Simulation summary

Q: What does LAK + Boltzmann transport with a constant mean free path give for GeLuNi (Pnma) (after r2SCAN structural relaxation, unit cell with b < a < c) (remark: not checked against measurements)?
A: The orbital contribution to the transverse MR ratio (3-axis avg., B·λ = 100 T·nm) is 2.1 %, the orbital contribution to the transverse MR ratio (3-axis avg., B·λ = 1000 T·nm) is 42 %, the ordinary (orbital) longitudinal magnetoresistance averaged over three axes at a field–mean-free-path product of 100 T nm is 1.3 % and the ordinary (orbital) longitudinal magnetoresistance averaged over three axes at a field–mean-free-path product of 1000 T nm is 22 %.

Task: estimate the r²SCAN + spin-orbit coupling + Boltzmann transport with a constant mean free path result for P2Rh2Sr (I4/mmm) (crystal structure from r2SCAN) (remark: not checked against measurements).
Answer: orbital contribution to the transverse MR ratio (3-axis avg., B·λ = 100 T·nm) 0.73 %, orbital contribution to the transverse MR ratio (3-axis avg., B·λ = 1000 T·nm) 32 %, ordinary (orbital) longitudinal magnetoresistance averaged over three axes at a field–mean-free-path product of 100 T nm 0.23 % and ordinary (orbital) longitudinal magnetoresistance averaged over three axes at a field–mean-free-path product of 1000 T nm 8.4 %

Task: estimate the PBEsol + Boltzmann transport with a constant mean free path result for Sc4Ir7Si6 (Im-3m) (r2SCAN structure) (remark: not checked against measurements).
Answer: orbital contribution to the transverse MR ratio (3-axis avg., B·λ = 100 T·nm) 1.5 %, orbital contribution to the transverse MR ratio (3-axis avg., B·λ = 1000 T·nm) 30 %, ordinary (orbital) longitudinal magnetoresistance averaged over three axes at a field–mean-free-path product of 100 T nm 0.83 % and ordinary (orbital) longitudinal magnetoresistance averaged over three axes at a field–mean-free-path product of 1000 T nm 15 %

Q: What does r²SCAN + spin-orbit coupling + Boltzmann transport with a constant mean free path give for BaGe2Li2Mg2 (R-3m) (crystal structure from r2SCAN) (remark: not checked against measurements; its Fermi surface is small, so slight doping could change this greatly)?
A: The orbital contribution to the transverse MR ratio (3-axis avg., B·λ = 100 T·nm) is 3.8 %, the orbital contribution to the transverse MR ratio (3-axis avg., B·λ = 1000 T·nm) is 200 %, the ordinary (orbital) longitudinal magnetoresistance averaged over three axes at a field–mean-free-path product of 100 T nm is 1.2 % and the ordinary (orbital) longitudinal magnetoresistance averaged over three axes at a field–mean-free-path product of 1000 T nm is 24 %.

Task: estimate the LAK + Boltzmann transport with a constant mean free path result for AuCu3-type In3Y (Pm-3m) (crystal structure from r2SCAN) (remark: not checked against measurements).
Answer: orbital contribution to the transverse MR ratio (3-axis avg., B·λ = 100 T·nm) 1.5 %, orbital contribution to the transverse MR ratio (3-axis avg., B·λ = 1000 T·nm) 37 %, ordinary (orbital) longitudinal magnetoresistance averaged over three axes at a field–mean-free-path product of 100 T nm 1.2 % and ordinary (orbital) longitudinal magnetoresistance averaged over three axes at a field–mean-free-path product of 1000 T nm 22 %

Q: What does r²SCAN + Boltzmann transport with a constant mean free path give for Ga2Nb3 (P4/mbm) (crystal structure from r2SCAN) (remark: not checked against measurements)?
A: The orbital contribution to the transverse MR ratio (3-axis avg., B·λ = 100 T·nm) is 1.5 %, the orbital contribution to the transverse MR ratio (3-axis avg., B·λ = 1000 T·nm) is 37 %, the ordinary (orbital) longitudinal magnetoresistance averaged over three axes at a field–mean-free-path product of 100 T nm is 0.48 % and the ordinary (orbital) longitudinal magnetoresistance averaged over three axes at a field–mean-free-path product of 1000 T nm is 7.1 %.

Q: What does LAK + Boltzmann transport with a constant mean free path give for Hf5P7Pd9 (Amm2) (geometry optimized at the r²SCAN level, axis convention a < c < b) (remark: not checked against measurements)?
A: The orbital contribution to the transverse MR ratio (3-axis avg., B·λ = 100 T·nm) is 3.4 %, the orbital contribution to the transverse MR ratio (3-axis avg., B·λ = 1000 T·nm) is 73 %, the ordinary (orbital) longitudinal magnetoresistance averaged over three axes at a field–mean-free-path product of 100 T nm is 1.4 % and the ordinary (orbital) longitudinal magnetoresistance averaged over three axes at a field–mean-free-path product of 1000 T nm is 26 %.

Q: What does r²SCAN + Boltzmann transport with a constant mean free path give for Te2Y (P4/nmm) (crystal structure from r2SCAN) (remark: not checked against measurements; without dispersion, so weakly bound layers or chains may lie too far apart)?
A: The orbital contribution to the transverse MR ratio (3-axis avg., B·λ = 100 T·nm) is 1.3 %, the orbital contribution to the transverse MR ratio (3-axis avg., B·λ = 1000 T·nm) is 61 %, the ordinary (orbital) longitudinal magnetoresistance averaged over three axes at a field–mean-free-path product of 100 T nm is 0.15 % and the ordinary (orbital) longitudinal magnetoresistance averaged over three axes at a field–mean-free-path product of 1000 T nm is 3.1 %.

Q: What does PBEsol + Boltzmann transport with a constant mean free path give for As2Hf3 (Pnma) (crystal structure from r²SCAN, cell edges b, c, a in order of increasing length) (remark: not checked against measurements)?
A: The orbital contribution to the transverse MR ratio (3-axis avg., B·λ = 100 T·nm) is 2.9 %, the orbital contribution to the transverse MR ratio (3-axis avg., B·λ = 1000 T·nm) is 54 %, the ordinary (orbital) longitudinal magnetoresistance averaged over three axes at a field–mean-free-path product of 100 T nm is 1.2 % and the ordinary (orbital) longitudinal magnetoresistance averaged over three axes at a field–mean-free-path product of 1000 T nm is 18 %.

Q: What does r²SCAN + Boltzmann transport with a constant mean free path give for Al2Ni6Y3 (Im-3m) (crystal structure from r2SCAN) (remark: not checked against measurements)?
A: The orbital contribution to the transverse MR ratio (3-axis avg., B·λ = 100 T·nm) is 4.0 %, the orbital contribution to the transverse MR ratio (3-axis avg., B·λ = 1000 T·nm) is 72 %, the ordinary (orbital) longitudinal magnetoresistance averaged over three axes at a field–mean-free-path product of 100 T nm is 2.4 % and the ordinary (orbital) longitudinal magnetoresistance averaged over three axes at a field–mean-free-path product of 1000 T nm is 32 %.

Task: estimate the r²SCAN + Boltzmann transport with a constant mean free path result for NiSc3Si3 (C2/m) (after r2SCAN structural relaxation, unit cell with b < a < c) (remark: not checked against measurements).
Answer: orbital contribution to the transverse MR ratio (3-axis avg., B·λ = 100 T·nm) 1.9 %, orbital contribution to the transverse MR ratio (3-axis avg., B·λ = 1000 T·nm) 46 %, ordinary (orbital) longitudinal magnetoresistance averaged over three axes at a field–mean-free-path product of 100 T nm 1.1 % and ordinary (orbital) longitudinal magnetoresistance averaged over three axes at a field–mean-free-path product of 1000 T nm 28 %

Q: What does r²SCAN + Boltzmann transport with a constant mean free path give for La3In4Ge (I4/mcm) (r2SCAN structure) (remark: not checked against measurements)?
A: The orbital contribution to the transverse MR ratio (3-axis avg., B·λ = 100 T·nm) is 6.2 %, the orbital contribution to the transverse MR ratio (3-axis avg., B·λ = 1000 T·nm) is 110 %, the ordinary (orbital) longitudinal magnetoresistance averaged over three axes at a field–mean-free-path product of 100 T nm is 3.5 % and the ordinary (orbital) longitudinal magnetoresistance averaged over three axes at a field–mean-free-path product of 1000 T nm is 41 %.

Task: estimate the PBEsol + Boltzmann transport with a constant mean free path result for LuB2C2 (P4/mbm) (r2SCAN structure) (remark: not checked against measurements).
Answer: orbital contribution to the transverse MR ratio (3-axis avg., B·λ = 100 T·nm) 0.83 %, orbital contribution to the transverse MR ratio (3-axis avg., B·λ = 1000 T·nm) 20 %, ordinary (orbital) longitudinal magnetoresistance averaged over three axes at a field–mean-free-path product of 100 T nm 0.27 % and ordinary (orbital) longitudinal magnetoresistance averaged over three axes at a field–mean-free-path product of 1000 T nm 8.9 %

Q: What does r²SCAN + spin-orbit coupling + Boltzmann transport with a constant mean free path give for Ag2Ca (Imma) (r²SCAN geometry, a < b < c setting) (remark: not checked against measurements)?
A: The orbital contribution to the transverse MR ratio (3-axis avg., B·λ = 100 T·nm) is 2.4 %, the orbital contribution to the transverse MR ratio (3-axis avg., B·λ = 1000 T·nm) is 50 %, the ordinary (orbital) longitudinal magnetoresistance averaged over three axes at a field–mean-free-path product of 100 T nm is 1.4 % and the ordinary (orbital) longitudinal magnetoresistance averaged over three axes at a field–mean-free-path product of 1000 T nm is 22 %.

Q: What does r²SCAN + spin-orbit coupling + Boltzmann transport with a constant mean free path give for B2CIr2La (I4/mmm) (crystal structure from r2SCAN) (remark: not checked against measurements)?
A: The orbital contribution to the transverse MR ratio (3-axis avg., B·λ = 100 T·nm) is 0.47 %, the orbital contribution to the transverse MR ratio (3-axis avg., B·λ = 1000 T·nm) is 18 %, the ordinary (orbital) longitudinal magnetoresistance averaged over three axes at a field–mean-free-path product of 100 T nm is 0.15 % and the ordinary (orbital) longitudinal magnetoresistance averaged over three axes at a field–mean-free-path product of 1000 T nm is 7.8 %.

Q: What does LAK + Boltzmann transport with a constant mean free path give for CaGeHNi (P4/nmm) (crystal structure from r2SCAN) (remark: not checked against measurements)?
A: The orbital contribution to the transverse MR ratio (3-axis avg., B·λ = 100 T·nm) is 0.94 %, the orbital contribution to the transverse MR ratio (3-axis avg., B·λ = 1000 T·nm) is 46 %, the ordinary (orbital) longitudinal magnetoresistance averaged over three axes at a field–mean-free-path product of 100 T nm is 0.089 % and the ordinary (orbital) longitudinal magnetoresistance averaged over three axes at a field–mean-free-path product of 1000 T nm is 1.9 %.